Computed values

ordered WS1.75Te0.25 in Pm, Cl on the S site (Cl_{S}) (site 7 of 7), 1 in every 28 substituted by r2SCAN+D3(BJ) → cell parameter a 5.534 Å, b-axis length 3.208 Å, lattice parameter c 12.78 Å, average nearest-neighbor distance at the 3-coordinate dopant site 2.503 Å, lattice volume change on a per-atom basis -0.245 %
Tl2CuAsO4 in P21, neutral Tl vacancy (3-fold site), 32-atom cell by DFT (LDA) → net spin magnetization integrated over the cell 1 μ_B, largest local spin magnetic moment μ_spin 0.220 μ_B
IrMnTaTi, (110)-oriented film, ca. 9 Å thick, outermost iridium exchanged for platinum by DFT (LDA) → WF 4.70 eV
Fe2V3 (110) in P4/mmm, 4.1 Å thick layer by SevenNet-0 (machine-learned potential) → surface energy per unit area 2.49 J/m^2
RuMnCrSb in F-43m by DFT-PBEsol (remark: doubtful) → bulk modulus 186 GPa
Zn5NiTi2 (100) in I4/mmm, 9.6 Å thick layer by DFT-PBEsol → WF 4.16 eV
In12ScSr3 in P4/mmm, neutral In antisite on the Sr site (In_{Sr}) (site 1 of 2), supercell size: 32 atoms, reference: pure elements by r2SCAN+SOC (remark: doubtful: it includes the strain energy of another functional's geometry) → defect formation energy 1.77 eV
Sn3HfS7Se in Cm, As on the S site (As_{S}) (site 5 of 7), 1 in every 14 substituted by DFT-r2SCAN → net spin magnetization integrated over the cell 1 μ_B, largest local spin magnetic moment μ_spin 0.433 μ_B